YMn2SnSi [#107], +2% axial strain along [110] at fixed cross-section; PBEsol; DOS near E_F (about ±0.4 eV) 0.579 states/eV per atom; maximum spin magnetic moment on a single atom 2.197 Bohr magnetons; E_strained − E_unstrained 4.499 meV per atom; uniaxial stress (tension positive) 4.196 GPa
Na3NiO2 [#136], spin-unpolarized; WC (remark: doubtful: the average over energy may be far from the value at the Fermi level itself, and can even change the other way); DOS near E_F (about ±0.4 eV) 0.929 states/eV per atom
MgIrAgIn [#111]; r2SCAN; DOS near E_F (about ±0.4 eV) 0.334 states/eV per atom; energy per atom referenced to the F-43m atomic arrangement -3.906 meV per atom
carbon dioxide (CO2) [#225], at p = 6 GPa; HSE06; DOS near E_F (about ±0.4 eV) 0.405 states/eV per atom
La4Cu4As3P [Imm2], at 3 GPa; mTASK; DOS near E_F (about ±0.4 eV) 0.515 states/eV per atom
Mn3STe2 [#156], fixed Zn3STe2 cell; PBEsol; DOS near E_F (about ±0.4 eV) 0.881 states/eV per atom; spin polarization near E_F -49.43 %; maximum spin magnetic moment on a single atom 4.217 Bohr magnetons
La5LuAs6 [#12]; PBEsol; DOS near E_F (about ±0.4 eV) 0.172 states/eV per atom
Pd2Sn3Pb [#224]; LDA (remark: doubtful); DOS near E_F (about ±0.4 eV) 0.402 states/eV per atom
In5AlN3As3 [#156]; r2SCAN; DOS near E_F (about ±0.4 eV) 0.078 states/eV per atom
ZrCoGe [#62], uniaxial strain ε = +2% along [010]; BEEF-vdW; DOS near E_F (about ±0.4 eV) 0.749 states/eV per atom
SrAcFeO4 [I4mm], spins parallel; N12; DOS near E_F (about ±0.4 eV) 0.403 states/eV per atom; spin polarization near E_F -37.82 %; maximum spin magnetic moment on a single atom 2.551 Bohr magnetons
CuZnS2O8 [#12], (001) biaxial strain, ε = +0.75%; PBEsol; DOS near E_F (about ±0.4 eV) 0.190 states/eV per atom; spin polarization near E_F -69.85 %; maximum spin magnetic moment on a single atom 0.640 Bohr magnetons; E_strained − E_unstrained 0.626 meV per atom; average in-plane normal stress (+ tensile, − compressive) 1.203 GPa
La5Nb2O12 [#12]; PBEsol; DOS near E_F (about ±0.4 eV) 0.105 states/eV per atom
ZrW2MoSe3S5 [#6], uniaxial strain ε = +1% along [100]; r2SCAN+D3(BJ); DOS near E_F (about ±0.4 eV) 0.250 states/eV per atom; E_strained − E_unstrained 1.034 meV per atom; uniaxial stress (tension positive) 1.764 GPa
WPO5 [#15]; r2SCAN; DOS near E_F (about ±0.4 eV) 0.398 states/eV per atom